2H delafossite copper(I) gallium oxide, +2% uniaxial strain along [0001] by PBEsol+D3(BJ) -> electron band mass 0.44 m_e
CuCa2GaTe4 (space group #121) by DFT-r2SCAN -> electron band mass 0.20 m_e
PdSBr (space group #12) by MS2 -> electron band mass 0.65 m_e
Ba3SrNb2O9 (space group #164), +2.4% uniaxial strain along [11-20] by MS-PBEl (remark: doubtful: the result may have an error that comes from the set-up or the analysis) -> electron band mass 0.88 m_e
ZrTiGe2O8 (space group #82) by optB88-vdW (remark: doubtful) -> electron band mass 6.89 m_e
MgScInSiO6 (space group #146), on the lattice of MgAlInSiO6 by AM05 -> electron band mass 0.46 m_e
RbMg4Sb3 (space group #123), +0.5% uniaxial strain along [001] by DFT-HSE06 -> electron band mass 0.36 m_e
CsNa2P (space group #225) by DFT-r2SCAN -> electron band mass 0.35 m_e
Ag2GaBiGeO6 (space group #5) by DFT-r2SCAN -> electron band mass 1.22 m_e
Pb3Be3S2Se4 (space group #8), +0.75% uniaxial strain along [010] by DFT-PBEsol (remark: doubtful) -> electron band mass 0.76 m_e
CsAlS2 (space group #15), -2.25% uniaxial strain along [010] by DFT-PBEsol -> electron band mass 0.32 m_e
SrAsH (space group R3m), -1.5% biaxial strain in the (0001) plane by PBEsol+D3 -> electron band mass 0.33 m_e
RbInP (space group C2/m) by DFT-r2SCAN (remark: doubtful) -> electron band mass 0.34 m_e
potassium cyanide (KCN) (space group #160), at 5 GPa by DFT-r2SCAN -> electron band mass 0.79 m_e
Pb5S2SeTe2 (space group #107) by DFT-PBEsol (remark: doubtful: two programs disagree under PBEsol) -> electron band mass 0.39 m_e
silicon dioxide (SiO2) (space group #122), at 6 GPa by DFT-r2SCAN -> electron band mass 0.49 m_e [measured: SiO2 (amorphous): electron mass = 0.5 m_e (film, tunnelling effective mass, thermally grown thin oxide, Fowler-Nordheim tunnelling)]